Calculated properties

With r²SCAN, we obtain for tetragonal ScRh3 [I4/mmm] an average Bader volume of Sc of 9.2 Å^3 and an average Bader volume of Rh of 16.7 Å^3. Calculations on monoclinic Ba2P3 [P2_1/c] with r2SCAN+rVV10 yield an average Bader volume of Ba of 27.5 Å^3 and an average Bader volume of P of 28.6 Å^3. With r²SCAN, we obtain for monoclinic Ni2Al [C2/m] an average Bader volume of Ni of 14.2 Å^3 and an average Bader volume of Al of 5.4 Å^3. With r²SCAN, we obtain for Na16Ba6N [Im-3m] an average Bader volume of Na of 31.9 Å^3, an average Bader volume of Ba of 54.2 Å^3 and an average Bader volume of N of 22.2 Å^3. Calculations on cubic RhSbS [P2_13] with r²SCAN yield an average Bader volume of Rh of 16.9 Å^3, an average Bader volume of Sb of 20.1 Å^3 and an average Bader volume of S of 18.9 Å^3. Calculations on monoclinic Dy8Rh5C12 [C2/m] with r²SCAN yield an average Bader volume of Dy of 15.0 Å^3, an average Bader volume of Rh of 20.0 Å^3 and an average Bader volume of C of 11.9 Å^3. With r²SCAN, we obtain for orthorhombic Zr6RuZn5 [Cmmm] an average Bader volume of Zr of 16.0 Å^3, an average Bader volume of Ru of 24.9 Å^3 and an average Bader volume of Zn of 19.5 Å^3. With r²SCAN, we obtain for cubic MgNiIrAl [F-43m] an average Bader volume of Mg of 4.7 Å^3, an average Bader volume of Ni of 15.3 Å^3, an average Bader volume of Ir of 27.6 Å^3 and an average Bader volume of Al of 5.7 Å^3. Calculations on SrSn4(PO4)6 [R-3] with r²SCAN yield an average Bader volume of Sr of 17.8 Å^3, an average Bader volume of Sn of 9.5 Å^3, an average Bader volume of P of 2.7 Å^3 and an average Bader volume of O of 15.8 Å^3. With r2SCAN+rVV10, we obtain for tetragonal LaCeO2I2 [P4mm] an average Bader volume of La of 19.9 Å^3, an average Bader volume of Ce of 19.4 Å^3, an average Bader volume of O of 13.2 Å^3 and an average Bader volume of I of 44.9 Å^3. With r2SCAN+rVV10, we obtain for triclinic C32H36Al2Cl2CrN2S2 [P-1] an average Bader volume of N of 11.5 Å^3, an average Bader volume of H of 7.0 Å^3, an average Bader volume of Cr of 12.5 Å^3, an average Bader volume of Al of 5.1 Å^3, an average Bader volume of C of 10.9 Å^3 and an average Bader volume of S of 24.7 Å^3. Calculations on orthorhombic BaSr2Au4 [Immm] with r²SCAN yield an average Bader volume of Ba of 27.2 Å^3, an average Bader volume of Sr of 20.6 Å^3 and an average Bader volume of Au of 33.9 Å^3. Calculations on SrLaO2At [P21/m] with r2SCAN+rVV10 yield an average Bader volume of Sr of 19.0 Å^3, an average Bader volume of La of 22.0 Å^3, an average Bader volume of O of 17.1 Å^3 and an average Bader volume of At of 56.9 Å^3. With r²SCAN, we obtain for hexagonal MgAgZn [P-6m2] an average Bader volume of Mg of 6.4 Å^3, an average Bader volume of Ag of 25.3 Å^3 and an average Bader volume of Zn of 20.2 Å^3. With r²SCAN, we obtain for Mg2Co2In [Immm] an average Bader volume of Mg of 6.5 Å^3, an average Bader volume of Co of 23.0 Å^3 and an average Bader volume of In of 25.5 Å^3. With r²SCAN, we obtain for orthorhombic Zr2Rh [Cmcm] an average Bader volume of Zr of 16.8 Å^3 and an average Bader volume of Rh of 24.0 Å^3.